DFT results

| compound | symmetry | system | theory | remark | result |
|---|---|---|---|---|---|
| zinc-blende gallium arsenide | - | Ga-vacancy pair (Ga_As–V_As), charge +2, spin 1/2, about Cs symmetry, nucleus: As with 4 Ga at 2.39 to 2.47 Å, 3.98 Å from the atom with the most spin, mean of 2 alike | HSE06 | probably depends on the cell's size; the isotropic part lacks core polarization; in a test radical the isotropic part was over 25% off the all-electron value | isotropic ⁷⁵As hyperfine coupling a 6.26 MHz; axial ⁷⁵As hyperfine coupling b (A∥ = a + 2b) 6.18 MHz |
| pristine (101) facet of anatase TiO2 | - | surface O atom (bonded to 2 Ti, and to Al of the adsorbate; 0.1 Å above the adsorbate-free surface's top heavy atom) beside intact adsorbed AlMe3, coverage 0.86 per nm² | r²SCAN on r²SCAN+rVV10 geometries | - | Bader charge of O (ground state) -1.30 e; Bader charge of O (with the core hole, counting its charge) -0.82 e |
| amorphous phase of In-Ga-Zn-O with 2:3:1 cation stoichiometry | - | Zn atom (neighbours O at 2.05, 2.10, 2.12 and 2.14 Å; H at 1.74 Å; nearest metal Ga at 2.87 Å; 1.74 Å from the defect) at interstitial H (charge -1; as H on metal; nearest metals Zn at 1.7 Å, Zn at 2.0 Å, In at 2.4 Å, In at 2.8 Å and Ga at 3.6 Å) | r²SCAN ΔSCF | not checked against measurements; a learned potential made the glass; usually not the lowest form at this charge; includes a lasting rearrangement of the glass; without the cell's charged background, about 0.2 eV higher per unit of positive charge | core-level Zn 2p binding-energy shift (relative to its element's mean in the defect-free film) -0.15 eV |
| amorphous phase of In2O3 | - | reaction In-O + HCl → In-Cl + H-O of one molecule with one In-O bond, at one 2.02 Å bond picked for a low product, with the attacked In bonded to 5 O, and the leaving O to 3 In at angles of 91° and 119° to the bond, before the molecule comes | r²SCAN+rVV10 | a learned potential made the glass | Bader charge of the attacked In 1.89 e; Bader charge of the leaving O -1.24 e |
| a-SiO2 with 4.1 F/nm² | - | ligand transfer F* + In(CH3)3 → CH3* + InF(CH3)2, which hands CH3 to a top Si atom (originally bonded to 3 O and 1 F), 1.45 nm² cell | r²SCAN+rVV10 | one patch of a glass that a learned potential made; the surface is metastable, as it has a lower form | zero-point correction to the activation barrier (from the adsorbed state) 0.02 eV; zero-point correction to the transition-state energy (relative to the separated reactants) 0.06 eV; zero-point correction to the adsorption energy before reaction 0.03 eV; zero-point correction to the reaction energy (from the separated reactants to the separated products) 0.03 eV |
| AlTi2C | P63/mmc | MAX-phase structure, in shear on (10-10) along [-12-10], other stresses relaxed | r2SCAN | - | shortest Al-Al distance (among the unstrained crystal's neighbours, at the highest stress) 2.88 Å; longest Al-Al distance (among the unstrained crystal's neighbours, at the highest stress) 3.41 Å; shortest Ti-C distance (among the unstrained crystal's neighbours, at the highest stress) 2 Å; longest Ti-C distance (among the unstrained crystal's neighbours, at the highest stress) 2.24 Å; shortest Ti-Al distance (among the unstrained crystal's neighbours, at the highest stress) 2.87 Å; longest Ti-Al distance (among the unstrained crystal's neighbours, at the highest stress) 2.94 Å |
| H-terminated Ge(110) (one H per surface Ge atom) | - | etch step (*Ge)(*GeH)2GeCl + HCl(g) → (*GeH)2GeCl2 + *GeH (HCl breaking the Ge-Ge back bond), 1.36 nm² cell | rev-vdW-DF2//r²SCAN+rVV10 | r2SCAN+rVV10 missed its lab check on barriers | activation barrier (from the adsorbed state) 1.70 eV; transition-state energy (relative to the separated reactants) 1.49 eV; reverse barrier 1.60 eV |
| initially clean Ag(111) after adsorption of 13.9 O atoms per nm² | - | 0.86 nm² cell | r²SCAN+rVV10 | a rebuilt layer, which a real surface needn't reach; from a provisional projection | mean O-Ag ICOHP (added O bonded to 4 Ag) -1.89 eV; mean O-Ag bond order ICOBI (added O bonded to 4 Ag) 0.30 |
| O vacancy decorated with NH near the interface of amorphous HfO2 on amorphous InGa3Zn2O8 | - | 0.7 Å into the amorphous InGa3Zn2O8 from interface 1 | HSE06 | one site in one model; the passivant doesn't stay bonded at the defect | net spin moment (charge state +5) 1 μB; largest Hirshfeld spin of one atom, on N (charge state +5) 0.56 μB |
| ruthenium (Ru) | Fm-3m | in compression along [110], other stresses relaxed | PBEsol | past the first instability in r2SCAN | true compressive stress (at 8% compressive strain) 58.9 GPa; true compressive stress (at 10% compressive strain) 78.3 GPa; true compressive stress (at 12% compressive strain) 98.7 GPa; true compressive stress (at 14% compressive strain) 119.0 GPa; true compressive stress (at 15% compressive strain) 122.5 GPa; true compressive stress (at 15.5% compressive strain) 123.1 GPa |
| niobium (Nb) | Im-3m | Zn in an interstitial position (Zn_i) | PBEsol on r²SCAN geometries | not checked against measurements | solution energy (against bulk Zn) 3.18 eV |
| cubic ZnS (F-43m) doped with I on 6.25% of the S sites (1.6×10²¹ cm⁻³) | - | periodic array of neutral dopants, at the undoped r2SCAN lattice, no spin-orbit coupling | r2SCAN | not checked against measurements | shift of the valence band edge on doping (aligned at the host's cores) -0.030 eV; spectral weight kept by the valence band edge 95 %; share of the valence band edge on I 5.5 %; shift of the conduction band edge on doping (aligned at the host's cores) -0.147 eV; spectral weight kept by the conduction band edge 73 %; share of the conduction band edge on I 0.5 % |
| amorphous Ga-Zn-O with Ga:Zn = 1:1 | - | Ga atom (bonded to 4 O; 2.37 Å from the defect) at interstitial H (charge -1; as H on metal; nearest metals Zn at 1.6 Å, Ga at 2.1 Å, Ga at 2.4 Å, Zn at 3.0 Å and Zn at 3.1 Å) | r2SCAN | such values missed their lab check; a learned potential made the glass; usually not the lowest form at this charge | quadrupole coupling C_Q of ⁷¹Ga -17.9 MHz; field-gradient asymmetry η 0.84 |
| the aqueous cleavage of the Si-N bond of Si(OH)3-NH2 (a cluster model of silicon nitride) by HF | - | 1 further explicit water, etchant at 1 mol/L, associative path | ωB97M-V/C-PCM//B3LYP-D4 | this method missed its lab check; another of the molecules may react from a side branch more easily; ωB97M-V's Si-N barriers are far below those from measured etch rates | Gibbs energy barrier at 25 °C (largest rise from the reactants or any minimum reached first) 33.7 kJ/mol; log10 of the Eyring rate per bond in s⁻¹ (25 °C, 1 mol/L of etchant) 6.9 |
| α-Al2O3 | R-3c | C on Al's site next to Si on Al's site, charge -1, spin 1/2, about C1 symmetry, nucleus: O with 1 C at 1.41 Å and 2 Al at 1.83 to 2.10 Å, 1.41 Å from the atom with the most spin | HSE06 | - | principal ¹⁷O hyperfine value (smallest in size) -2.82 MHz; principal ¹⁷O hyperfine value (middle in size) -5.46 MHz; principal ¹⁷O hyperfine value (largest in size) -47.6 MHz; core-polarization part of the isotropic ¹⁷O hyperfine coupling 9.24 MHz |
| amorphous Ga-Zn-O with Ga:Zn = 1:2 | - | O atom (bonded to 1 Ga and 3 Zn; 2.95 Å from the defect) at an O vacancy (charge +2; the missing O was bonded to 1 Ga and 2 Zn; nearest metals Zn at 2.4 Å, Ga at 2.4 Å, Zn at 3.0 Å, Zn at 3.2 Å and Zn at 3.5 Å) | HSE06 on r²SCAN geometries | such values missed their lab check; a learned potential made the glass | quadrupole coupling C_Q of ¹⁷O -3.13 MHz |